Simulation summary

Calculations on Zr9CoPd8CuPb9 (I-4m2) with r2SCAN (remark: the magnetic order is undecided) yield an energy gain of the FM state over the most stable alternative spin configuration of 0.0 meV per magnetic atom.
With r2SCAN+rVV10, we obtain for tetragonal K4Mg2OsTaO6F6 (I4/mmm) an energy gain of the FM state over the most stable alternative spin configuration of -166 meV per magnetic atom.
With r2SCAN+rVV10, we obtain for tetragonal AgHg2FeTe4 (I-42m) an energy gain of the FM state over the most stable alternative spin configuration of -110 meV per magnetic atom.
With r2SCAN, we obtain for rhombohedral NbCr4C2N (R-3m) an energy gain of the FM state over the most stable alternative spin configuration of -233 meV per magnetic atom.